Computed values

At the r²SCAN on HSE06 geometries level, the Cd_Ga–In_Ga pair in wurtzite GaN (charge 0, spin 1/2, about Cs symmetry, nucleus: Ga with 4 N at 1.89 to 1.95 Å, 3.91 Å from the atom with the most spin, mean of 2 alike) (remark: the isotropic part lacks core polarization; in a test radical the isotropic part was over 25% off the all-electron value) shows an isotropic hf interaction constant a of ⁶⁹Ga of -32.9 MHz and a b(⁶⁹Ga) (axial hf term, A∥ = a + 2b) of -0.85 MHz. According to PBEsol on HSE06 geometries, the Be_Ga–Vac_O pair in monoclinic Ga2O3 (charge 0, spin 1/2, on the Ga site with 4 O at a mean 1.84 Å and the O site with 3 Ga at a mean 1.91 Å, about Cs symmetry, nucleus: Ga with 5 O at 1.93 to 2.07 Å, with the most spin, mean of 2 alike) (remark: this charge is never the stable one; the isotropic part lacks core polarization) has an isotropic hf interaction constant a of ⁶⁹Ga of 1054 MHz and a b(⁶⁹Ga) (axial hf term, A∥ = a + 2b) of 24.6 MHz.